We ran LAK on ClLa2N (R-3m) and found that its calculated energy gap is 0.0 eV.
We ran hybrid DFT (HSE06) on intermetallic Hf2MnRh (P4/mmm) ([110] axis strained uniaxially by +0.8%) and found that its atomic volume is 16 Å^3/atom.